Relaxed structures from a DFT study of Zn on Hf's site near the interface of amorphous HfO2 on amorphous InGa3Zn2O8

They can include metastable forms and reference structures, such as a clean host or a free molecule. Learned potentials proposed many of the starting structures, and made any amorphous part.

A periodic cell (Ga30Hf39In10O160Zn21), relaxed in r2SCAN:
260
Lattice="11 0 0 0 11 0 0 0 25.96" pbc="T T T"
O 6.293 8.428 0.073
Ga 0.981 4.853 0.16
O 0.59 1.293 0.355
Ga 1.781 9.51 0.492
O 0.791 7.979 0.659
O 3.639 9.787 0.675
O 4.83 4.907 0.817
Zn 4.834 2.459 1.043
In 9.704 2.477 1.031
O 10.387 5.871 0.983
O 4.566 6.357 1.009
O 7.7 9.987 1.462
Zn 7.242 0.897 1.627
O 1.939 5.459 1.706
Zn 7.095 7.884 1.713
O 7.243 5.829 1.837
In 9.754 9.924 1.852
O 3.239 1.921 2.041
O 0.961 10.376 1.962
Ga 1.379 1.284 2.087
O 6.42 2.589 2.23
Ga 0.674 6.813 2.196
O 0.66 3.019 2.32
O 9.118 7.817 2.302
Ga 4.433 9.713 2.311
Ga 9.031 5.742 2.508
O 9.309 1.009 2.57
O 9.152 3.834 2.639
Zn 2.585 3.756 2.667
Zn 5.98 4.496 2.676
O 5.664 0.075 2.808
In 3.504 6.61 2.83
O 1.896 7.989 3
O 5.131 8.101 3.018
O 4.185 4.679 3.521
O 10.76 5.905 3.568
O 3.318 10.283 3.647
Zn 4.097 1.108 3.705
Zn 7.944 2.751 3.745
Ga 0.014 4.044 3.765
Ga 1.502 9.72 3.778
O 10.345 9.714 3.992
O 1.182 0.812 4.077
Ga 6.784 10.724 4.223
O 8.333 6.135 4.321
In 9.224 7.992 4.487
In 10.095 0.806 4.615
O 1.739 3.9 4.612
O 7.248 9.004 4.624
O 6.65 3.751 4.792
Ga 5.677 8.038 4.778
O 7.974 0.939 5.006
O 10.098 3.006 5.041
O 3.072 6.513 4.989
O 3.793 2.226 5.194
Ga 3.274 4.689 5.267
Ga 7.31 5.275 5.512
O 5.909 6.466 5.62
O 1.544 9.174 5.577
O 5.653 0.155 5.65
In 1.968 1.533 5.918
Zn 5.303 3.011 6.06
Ga 2.642 7.844 6.101
O 4.486 8.574 6.239
O 9.707 8.009 6.506
O 10.901 0.438 6.609
Ga 7.119 0.663 6.822
Ga 10.51 3.525 6.775
Zn 0.031 9.398 6.759
O 4.185 4.491 6.882
Ga 4.595 10.307 6.904
O 7.961 5.185 7.239
O 10.581 5.294 7.187
O 2.983 0.083 7.278
O 1.19 2.894 7.266
O 6.412 2.253 7.446
Zn 5.593 7.1 7.374
Ga 9.15 6.637 7.601
O 8.435 10.713 7.745
O 9.33 2.508 7.763
O 2.011 7.437 7.766
O 5.964 10.511 8.141
Ga 9.916 0.775 8.204
O 7.37 7.607 8.182
Zn 0.917 5.888 8.345
In 7.732 3.568 8.642
O 0.435 9.81 8.68
Ga 4.197 4.629 8.8
Ga 7.492 9.378 8.79
Ga 2.218 10.375 8.828
O 4.536 6.637 8.889
Zn 1.731 2.656 9.024
Zn 5.428 1.583 9.086
O 3.771 2.83 9.153
O 10.205 6.897 9.236
O 6.027 4.599 9.524
Ga 2.861 7.404 9.453
O 3.53 9.211 9.452
O 2.375 5.446 9.613
O 1.937 0.784 9.935
O 7.139 2.026 10.04
Ga 10.74 8.701 10.024
O 9.885 0.977 10.07
In 6.329 6.631 10.139
O 8.94 9.304 10.107
O 6.39 8.905 10.36
O 8.836 4.168 10.463
O 4.806 0.639 10.623
O 1.395 7.871 10.61
Ga 9.536 5.875 10.701
Ga 4.806 9.841 10.734
O 1.121 3.132 10.763
Ga 8.264 0.92 11.002
Zn 0.488 0.441 11.132
In 3.329 1.973 11.188
O 8.115 6.877 11.155
Ga 1.843 4.787 11.435
Zn 7.208 3.473 11.526
O 3.557 4.014 11.663
O 10.97 5.323 11.686
Ga 7.919 8.821 11.653
O 5.096 6.693 11.827
O 0.078 9.599 11.845
In 10.255 3.125 12.014
O 7.629 10.674 12.192
O 4.493 9.333 12.422
O 8.325 2.091 12.482
Ga 4.73 5.077 12.509
Ga 1.142 8.038 12.501
O 10.997 1.286 12.818
O 2.108 6.319 12.819
O 2.841 0.938 12.914
O 6.219 4.117 12.953
Zn 5.703 8.018 13.216
O 1.298 3.725 13.325
O 7.597 8.244 13.349
O 10.582 7.407 13.392
Zn 10.377 10.41 13.466
Zn 3.451 10.213 13.674
O 9.71 4.178 13.801
Hf 0.236 5.518 13.873
Hf 7.403 0.797 14.095
Hf 1.581 1.947 14.102
O 2.102 8.622 14.058
O 4.29 5.258 14.347
Zn 8.923 7.482 14.54
O 5.726 2.017 14.695
Hf 3.163 6.927 14.72
O 8.92 10.673 14.726
Hf 5.71 4.009 15.036
O 4.905 7.947 14.969
O 0.518 10.777 15.05
O 8.468 2.128 15.334
O 6.116 10.608 15.27
O 1.643 5.673 15.367
O 3.045 2.464 15.489
O 3.287 10.591 15.546
O 7.3 5.06 15.569
O 10.048 5.956 15.597
O 0.422 2.169 15.761
Hf 9.106 4.095 15.8
Hf 9.938 0.845 16.116
Hf 4.596 0.997 16.125
O 7.936 7.898 16.15
Hf 1.54 9.456 16.172
Hf 6.147 8.864 16.448
O 2.684 7.68 16.602
O 10.97 8.107 16.706
O 5.382 3.907 17.007
O 10.935 4.115 17.039
Hf 0.663 6.203 17.093
Hf 1.822 2.996 17.162
O 5.451 7.175 17.537
O 10.094 10.384 17.515
O 5.939 1.183 17.625
O 8.412 4.265 17.703
Hf 6.829 5.632 17.796
Hf 9.116 8.488 17.76
O 9.503 1.827 17.895
O 3.482 1.86 17.889
O 4.921 9.698 17.942
O 7.468 9.685 17.922
O 2.115 10.119 17.891
O 2.159 4.835 18.019
Hf 3.654 8.079 18.446
O 1.029 1.813 18.579
O 8.206 6.841 18.681
Hf 5.268 2.829 18.803
Hf 10.032 3.647 18.896
O 10.711 5.765 18.893
O 1.623 7.511 18.976
Hf 6.381 10.92 19.25
Hf 10.028 0.413 19.283
Hf 2.643 0.499 19.337
O 6.017 4.783 19.385
O 10.104 8.434 19.558
O 3.815 6.477 19.696
O 6.895 2.088 19.812
Hf 1.753 5.632 19.944
O 4.606 0.905 20.004
O 3.206 9.414 20.084
O 8.326 10.796 20.147
O 0.745 10.783 20.169
O 0.69 3.919 20.318
O 8.814 4.511 20.251
O 4.166 3.41 20.414
O 9.813 2.091 20.493
Hf 9.436 6.483 20.466
Hf 0.942 8.766 20.523
O 6.121 9.717 20.963
O 2.335 1.602 21.154
Hf 4.747 5.288 21.155
Hf 7.643 3.204 21.318
O 0.391 6.782 21.265
O 8.039 7.662 21.338
Hf 0.533 2.322 21.548
O 2.647 5.574 21.755
Hf 8.076 9.6 21.845
Hf 4.35 8.962 21.866
O 10.223 9.521 21.937
Hf 4.207 1.966 22.004
O 6.64 4.838 21.956
O 5.319 7.121 22.014
O 2.254 8.423 22.142
O 6.246 2.029 22.527
O 9.127 5.678 22.476
O 4.194 10.908 22.522
O 4.255 3.908 22.853
O 8.67 2.848 23.029
Hf 7.237 6.61 22.994
O 0.468 3.496 23.144
Hf 1.654 6.753 23.114
O 0.335 0.967 23.21
O 8.575 10.766 23.537
O 7.275 8.622 23.568
Hf 10.623 10.168 23.76
O 0.222 8.182 23.91
O 4.274 8.872 23.927
O 3.152 1.633 24.008
Hf 9.628 4.423 23.975
Hf 7.127 2.128 24.423
O 3.112 6.325 24.416
O 0.337 5.791 24.534
O 5.867 5.86 24.462
Hf 3.887 10.727 24.506
Hf 1.282 2.155 24.639
Hf 4.168 4.578 24.687
O 8.551 6.356 24.801
O 1.753 10.329 24.814
O 5.904 0.232 24.966
Zn 4.821 7.473 25.15
Hf 7.447 9.896 25.236
O 5.449 2.943 25.279
O 8.094 3.776 25.275
O 2.38 3.781 25.443
Hf 10.204 7.364 25.42
O 10.736 3.518 25.551
O 9.597 9.397 25.588
O 8.238 1.165 25.884
Zn 7.093 5.326 25.921

A periodic cell (Ga30Hf39In10O160Zn21, charge +2), relaxed in r2SCAN:
260
Lattice="11 0 0 0 11 0 0 0 25.96" pbc="T T T"
Ga 0.894 4.856 0.14
O 0.588 1.288 0.36
Ga 1.796 9.49 0.531
O 3.679 9.645 0.64
O 4.77 5.138 0.729
O 0.489 8.164 0.823
Zn 4.717 2.493 0.923
O 6.446 9.107 0.858
O 10.313 5.88 0.991
O 4.612 6.605 0.955
In 9.769 2.376 1.085
O 7.537 10.061 1.177
Zn 7.22 1.057 1.65
O 1.913 5.49 1.653
O 7.209 5.643 1.839
In 9.846 9.756 1.795
O 3.216 1.941 2.008
Zn 6.926 7.548 1.953
O 1.061 10.412 1.984
Ga 1.421 1.281 2.097
O 6.156 2.546 2.19
Ga 0.668 6.812 2.201
Ga 4.62 9.677 2.232
O 0.636 3.001 2.333
O 8.903 7.841 2.296
O 9.245 0.76 2.47
Ga 9.009 5.636 2.49
Zn 2.591 3.779 2.649
O 9.105 3.724 2.65
O 5.817 0.032 2.846
Zn 6.011 4.353 2.813
In 3.536 6.618 2.825
O 1.949 7.979 2.926
O 5.194 8.043 3.091
O 4.185 4.706 3.499
O 10.719 5.899 3.545
O 3.446 10.277 3.543
Zn 4.21 1.126 3.619
Ga 1.646 9.709 3.742
Ga 0.065 4.046 3.796
O 10.396 9.595 3.925
O 1.214 0.789 4.079
Zn 8.215 2.827 4.146
O 8.283 6.087 4.282
Ga 6.847 10.739 4.32
In 9.22 7.931 4.485
In 10.149 0.642 4.588
O 1.771 3.951 4.571
O 7.285 9.002 4.685
O 6.65 3.735 4.802
Ga 5.699 8.062 4.862
O 8.07 0.948 5.049
O 10.106 2.989 5.034
O 3.095 6.544 4.991
O 3.804 2.183 5.138
Ga 3.292 4.725 5.274
Ga 7.282 5.28 5.547
O 1.624 9.194 5.545
O 5.721 0.176 5.725
O 5.902 6.466 5.669
In 2.021 1.442 5.934
Zn 5.271 2.948 6.087
Ga 2.69 7.857 6.136
O 4.524 8.593 6.293
O 9.773 7.949 6.478
O 10.936 0.378 6.583
Ga 10.537 3.477 6.804
Zn 0.098 9.334 6.755
Ga 7.17 0.666 6.92
O 4.183 4.461 6.875
Ga 4.652 10.317 6.978
O 1.221 2.835 7.237
O 8 5.159 7.232
O 10.613 5.248 7.201
O 3.022 0.065 7.309
Zn 5.642 7.104 7.435
O 6.436 2.268 7.46
Ga 9.181 6.616 7.612
O 9.341 2.443 7.745
O 8.484 10.658 7.749
O 2.014 7.454 7.778
Ga 9.971 0.71 8.209
O 7.423 7.593 8.183
O 6.016 10.52 8.207
Zn 0.932 5.881 8.362
In 7.771 3.557 8.656
O 0.44 9.812 8.678
Ga 4.209 4.626 8.81
Ga 7.532 9.35 8.826
O 4.547 6.623 8.905
Ga 2.236 10.358 8.857
Zn 1.748 2.652 9.015
Zn 5.441 1.615 9.128
O 3.783 2.828 9.153
O 10.226 6.888 9.237
O 6.048 4.591 9.519
Ga 2.875 7.397 9.474
O 3.558 9.201 9.456
O 2.389 5.444 9.621
O 1.944 0.78 9.937
O 7.161 2.022 10.044
Ga 10.758 8.701 10.041
O 9.898 0.956 10.068
O 8.96 9.286 10.138
In 6.333 6.604 10.188
O 6.404 8.873 10.374
O 8.851 4.165 10.466
O 4.812 0.638 10.642
O 1.409 7.872 10.62
O 1.121 3.128 10.746
Ga 9.549 5.875 10.708
Ga 4.832 9.838 10.747
Ga 8.282 0.91 11.008
Zn 0.499 0.443 11.141
In 3.325 1.962 11.201
O 8.128 6.866 11.177
Ga 1.845 4.768 11.445
Zn 7.212 3.469 11.533
O 3.562 4.001 11.667
O 10.978 5.321 11.693
Ga 7.927 8.807 11.68
O 5.075 6.685 11.847
O 0.097 9.597 11.859
In 10.252 3.133 12.021
O 7.63 10.665 12.191
O 4.495 9.327 12.429
O 8.32 2.087 12.485
Ga 4.719 5.066 12.529
Ga 1.143 8.031 12.516
O 10.972 1.286 12.81
O 2.114 6.316 12.838
O 2.815 0.922 12.917
O 6.239 4.141 12.96
Zn 5.693 8.011 13.227
O 1.292 3.718 13.305
O 10.579 7.398 13.4
O 7.588 8.233 13.374
Zn 10.369 10.411 13.463
Zn 3.438 10.203 13.67
O 9.706 4.18 13.822
Hf 0.237 5.512 13.88
Hf 7.386 0.801 14.085
Hf 1.549 1.934 14.096
O 2.09 8.616 14.082
O 4.298 5.244 14.371
Zn 8.909 7.444 14.549
O 5.701 2.03 14.692
Hf 3.158 6.91 14.731
O 8.914 10.684 14.714
Hf 5.751 4.022 15.033
O 4.895 7.94 14.983
O 0.535 10.831 15.045
O 8.427 2.139 15.332
O 6.1 10.615 15.262
O 1.642 5.649 15.382
O 3 2.438 15.492
O 3.284 10.572 15.549
O 7.335 5.066 15.596
O 10.055 5.953 15.615
O 0.353 2.248 15.728
Hf 9.132 4.077 15.826
Hf 9.922 0.869 16.09
Hf 4.573 0.998 16.103
O 7.921 7.877 16.17
Hf 1.528 9.466 16.156
Hf 6.141 8.871 16.435
O 2.658 7.671 16.612
O 10.958 8.121 16.706
O 5.393 3.974 17.02
Hf 1.801 3.015 17.145
O 10.936 4.139 17.084
Hf 0.66 6.22 17.093
O 10.101 10.401 17.485
O 5.922 1.216 17.601
O 5.447 7.198 17.555
O 8.421 4.303 17.748
Hf 9.109 8.511 17.745
Hf 6.829 5.653 17.796
O 3.473 1.887 17.88
O 9.501 1.867 17.863
O 4.919 9.723 17.945
O 7.471 9.72 17.891
O 2.125 10.093 17.895
O 2.157 4.844 18.028
Hf 3.646 8.097 18.43
O 1.023 1.794 18.549
O 8.198 6.877 18.714
Hf 5.252 2.859 18.772
Hf 10.026 3.688 18.918
O 10.709 5.797 18.921
O 1.614 7.532 19.001
Hf 10.038 0.448 19.231
Hf 6.372 10.949 19.202
Hf 2.64 0.509 19.299
O 6.079 4.777 19.432
O 10.085 8.47 19.566
O 3.81 6.475 19.666
O 6.881 2.114 19.784
Hf 1.747 5.645 19.932
O 4.595 0.935 19.995
O 3.201 9.423 20.096
O 8.329 10.822 20.109
O 0.735 10.812 20.167
O 0.71 3.92 20.328
O 9.826 2.107 20.446
O 4.151 3.453 20.386
O 8.864 4.571 20.354
Hf 9.404 6.557 20.472
Hf 0.933 8.801 20.515
O 6.11 9.769 20.94
O 2.334 1.602 21.128
Hf 4.726 5.334 21.14
Hf 7.554 3.295 21.256
O 0.343 6.809 21.283
O 8.009 7.72 21.388
Hf 0.531 2.298 21.505
O 2.631 5.652 21.757
Hf 4.345 9.017 21.834
Hf 8.07 9.664 21.783
Hf 4.183 1.999 21.949
O 6.605 4.92 22.012
O 5.282 7.188 21.983
O 10.225 9.53 21.953
O 2.206 8.477 22.18
O 6.2 2.108 22.504
O 4.17 10.945 22.529
O 9.058 5.817 22.667
O 4.188 3.938 22.811
O 8.649 2.834 22.914
O 0.467 3.484 23.122
Hf 7.15 6.712 23.051
Hf 1.541 6.798 23.076
O 0.375 0.968 23.199
O 8.609 10.881 23.466
O 7.121 8.803 23.556
Hf 10.681 10.172 23.758
Hf 9.658 4.335 23.852
O 4.31 8.915 23.936
O 3.138 1.665 24.05
O 0.187 8.192 23.97
Hf 7.07 2.294 24.363
O 5.692 6.005 24.428
O 0.205 5.803 24.545
O 2.921 6.333 24.474
Hf 3.874 10.771 24.499
Hf 1.261 2.159 24.639
Hf 4.062 4.605 24.634
O 1.758 10.301 24.842
O 5.875 0.349 24.923
O 7.995 3.994 25.04
O 8.226 6.809 25
Hf 7.526 10.137 25.012
Zn 4.445 7.455 25.079
O 5.4 3.098 25.243
O 2.314 3.796 25.447
Hf 10.072 7.363 25.422
O 10.648 3.502 25.549
O 9.564 9.524 25.548
O 8.179 1.313 25.845
Zn 6.933 5.385 25.873

A periodic cell (Ga30Hf39In10O160Zn21, charge +1, net moment 1 μB), relaxed in r2SCAN:
260
Lattice="11 0 0 0 11 0 0 0 25.96" pbc="T T T"
Zn 7.269 5.372 0.07
Ga 0.837 4.875 0.167
O 0.586 1.305 0.364
O 6.043 8.895 0.513
O 4.165 0.075 0.614
Ga 1.775 9.366 0.566
O 0.369 8.147 0.867
Zn 4.772 1.945 0.988
O 10.244 5.84 0.96
O 3.344 8.398 1
In 9.74 2.418 1.083
O 7.731 10.024 1.241
O 1.896 5.613 1.617
Zn 7.279 0.908 1.68
Zn 6.986 7.772 1.827
In 9.828 9.774 1.818
O 7.101 5.731 1.935
Ga 4.624 9.703 1.863
O 1.042 10.397 1.954
Ga 1.43 1.3 2.091
O 3.16 2.057 2.168
O 6.278 2.518 2.234
Ga 0.484 6.782 2.232
O 0.589 3.033 2.319
O 8.92 7.772 2.357
O 9.293 0.85 2.498
O 8.966 3.712 2.62
Zn 2.59 3.869 2.623
Ga 8.901 5.614 2.624
In 3.346 6.925 2.743
Zn 5.932 4.349 2.821
O 5.803 10.975 2.85
O 5.214 7.962 2.964
O 1.555 7.908 3.226
O 4.154 4.952 3.31
O 3.419 10.098 3.352
O 10.627 5.781 3.545
Zn 4.08 0.927 3.63
Ga 1.582 9.734 3.739
Zn 7.835 2.663 3.799
Ga 0.09 4.009 3.832
O 10.278 9.669 3.978
O 1.2 0.768 4.066
Ga 6.768 10.662 4.338
O 8.271 6.086 4.398
O 1.836 4.107 4.53
In 9.118 7.988 4.528
In 10.103 0.748 4.574
O 7.17 8.933 4.734
O 6.532 3.729 4.799
Ga 5.577 7.94 4.76
O 7.995 0.944 5.005
O 10.169 2.953 5.041
O 3.237 6.739 4.957
O 3.75 2.033 5.137
Ga 3.344 4.915 5.191
Ga 7.23 5.224 5.579
O 1.658 9.355 5.602
O 5.859 6.426 5.704
O 5.704 0.188 5.758
In 1.976 1.371 5.97
Zn 5.156 2.896 6.066
Ga 2.687 7.971 6.144
O 4.535 8.622 6.306
O 9.77 7.967 6.497
O 10.91 0.407 6.592
Zn 0.062 9.38 6.732
Ga 10.527 3.471 6.792
O 4.117 4.462 6.817
Ga 7.18 0.727 6.87
Ga 4.665 10.33 7.01
O 1.205 2.825 7.242
O 10.594 5.244 7.204
O 7.974 5.167 7.262
O 3.045 0.083 7.38
O 6.396 2.296 7.449
Zn 5.646 7.201 7.417
Ga 9.174 6.614 7.599
O 9.31 2.458 7.741
O 8.463 10.694 7.735
O 2.014 7.459 7.76
Ga 9.951 0.738 8.208
O 7.417 7.62 8.197
Zn 0.932 5.886 8.33
O 6.008 10.549 8.256
In 7.745 3.564 8.654
O 0.44 9.818 8.682
Ga 4.215 4.643 8.758
Ga 7.521 9.386 8.821
O 4.544 6.632 8.877
Ga 2.231 10.358 8.887
Zn 1.755 2.666 9.009
Zn 5.435 1.595 9.114
O 3.785 2.85 9.143
O 10.219 6.892 9.232
O 6.033 4.601 9.523
Ga 2.87 7.396 9.461
O 3.55 9.195 9.489
O 2.38 5.457 9.609
O 1.94 0.789 9.959
O 7.148 2.031 10.049
Ga 10.75 8.697 10.025
O 9.887 0.974 10.07
O 8.957 9.305 10.133
In 6.33 6.621 10.162
O 6.402 8.883 10.386
O 8.848 4.168 10.472
O 1.398 7.873 10.617
O 4.809 0.652 10.657
O 1.119 3.145 10.741
Ga 9.545 5.879 10.7
Ga 4.834 9.85 10.756
Ga 8.272 0.921 11.009
Zn 0.483 0.444 11.136
In 3.323 1.98 11.196
O 8.124 6.872 11.17
Ga 1.843 4.787 11.428
Zn 7.207 3.478 11.529
O 3.554 4.013 11.679
O 10.975 5.335 11.696
Ga 7.927 8.812 11.673
O 5.087 6.691 11.842
O 0.093 9.6 11.864
In 10.25 3.143 12.015
O 7.632 10.673 12.197
O 4.503 9.338 12.441
O 8.316 2.097 12.49
Ga 4.725 5.074 12.524
Ga 1.144 8.038 12.512
O 10.972 1.296 12.808
O 2.118 6.327 12.837
O 2.822 0.935 12.919
O 6.242 4.148 12.964
Zn 5.701 8.015 13.225
O 1.293 3.727 13.303
O 10.588 7.405 13.415
O 7.596 8.241 13.372
Zn 10.38 10.418 13.466
Zn 3.443 10.22 13.673
O 9.71 4.187 13.826
Hf 0.246 5.516 13.88
Hf 7.396 0.809 14.087
Hf 1.549 1.943 14.089
O 2.095 8.623 14.085
O 4.313 5.254 14.373
Zn 8.92 7.455 14.546
O 5.712 2.042 14.703
Hf 3.17 6.919 14.732
O 8.927 10.693 14.715
Hf 5.769 4.035 15.038
O 4.911 7.943 14.988
O 0.555 10.847 15.049
O 8.436 2.143 15.336
O 6.114 10.621 15.265
O 1.657 5.651 15.38
O 2.999 2.433 15.492
O 7.358 5.066 15.603
O 10.076 5.947 15.626
O 3.299 10.572 15.557
O 0.342 2.275 15.712
Hf 9.157 4.073 15.837
Hf 9.936 0.877 16.09
Hf 4.591 1 16.111
O 7.943 7.886 16.167
Hf 1.541 9.467 16.157
Hf 6.159 8.876 16.44
O 2.676 7.671 16.615
O 10.979 8.118 16.705
O 5.412 3.998 17.032
Hf 1.812 3.011 17.141
O 10.954 4.138 17.104
Hf 0.682 6.218 17.094
O 10.129 10.399 17.474
O 5.947 1.226 17.599
O 5.475 7.209 17.565
Hf 9.13 8.513 17.746
O 8.439 4.306 17.759
Hf 6.847 5.653 17.811
O 3.496 1.894 17.874
O 9.514 1.867 17.864
O 4.938 9.737 17.943
O 7.493 9.724 17.894
O 2.159 10.062 17.901
O 2.18 4.844 18.02
Hf 3.662 8.113 18.444
O 1.046 1.75 18.506
O 8.226 6.88 18.715
Hf 5.272 2.865 18.777
Hf 10.037 3.687 18.936
O 10.734 5.797 18.93
O 1.64 7.532 19.012
Hf 10.071 0.441 19.225
Hf 6.402 10.96 19.213
Hf 2.669 0.499 19.288
O 6.138 4.77 19.462
O 10.121 8.467 19.557
O 3.839 6.473 19.657
O 6.907 2.122 19.788
Hf 1.768 5.638 19.927
O 4.621 0.956 19.975
O 3.231 9.432 20.115
O 8.362 10.828 20.109
O 0.764 10.806 20.167
O 0.742 3.901 20.314
O 9.875 2.096 20.432
O 4.174 3.485 20.382
O 8.901 4.582 20.387
Hf 9.44 6.573 20.475
Hf 0.962 8.8 20.537
O 6.135 9.797 20.949
O 2.35 1.611 21.082
Hf 4.725 5.374 21.166
Hf 7.518 3.345 21.259
O 0.372 6.803 21.291
O 8.036 7.737 21.381
Hf 0.557 2.28 21.509
O 2.648 5.658 21.745
Hf 8.092 9.695 21.808
Hf 4.185 2.008 21.934
Hf 4.359 9.071 21.899
O 10.261 9.499 21.942
O 6.6 4.983 22.041
O 5.287 7.223 22.02
O 2.245 8.472 22.196
O 4.197 0.008 22.5
O 6.183 2.207 22.496
O 9.082 5.862 22.697
O 4.151 3.956 22.807
O 8.645 2.844 22.881
Hf 7.201 6.78 23.032
O 0.487 3.482 23.108
Hf 1.579 6.787 23.097
O 0.423 0.947 23.213
O 7.133 8.804 23.538
O 8.667 10.823 23.476
Hf 9.677 4.313 23.816
Hf 10.675 10.159 23.755
O 3.138 1.771 24.005
O 0.249 8.191 23.986
O 4.313 8.998 24.008
O 5.697 5.715 24.302
Hf 7.034 2.281 24.388
O 0.212 5.8 24.53
O 2.97 6.276 24.458
Hf 3.894 10.884 24.546
O 6.043 0.409 24.673
Hf 1.244 2.171 24.663
Hf 4.022 4.435 24.657
O 1.866 10.269 24.936
O 8.043 3.985 25.041
O 8.168 6.849 25.016
Hf 7.497 10.086 25.102
Zn 4.161 7.63 25.297
O 5.384 3.064 25.412
Hf 10.07 7.367 25.4
O 10.644 3.492 25.511
O 2.278 3.798 25.539
O 9.586 9.485 25.493
O 5.298 6.005 25.729
O 8.188 1.325 25.848
